Simulation summary

[r2SCAN+rVV10] bare rutile GeO2(110), reaction Ge* + 2 Al(CH3)3(g) → [2 Al in Ge's place, with 2 CH3 adsorbed]* + Ge(CH3)4(g) at a top Ge atom (originally bonded to 5 O), 1.43 nm² cell (remark: not checked against measurements; a state may be metastable; sensitive to the slab's thickness): reaction energy for the conversion step = -8.75 eV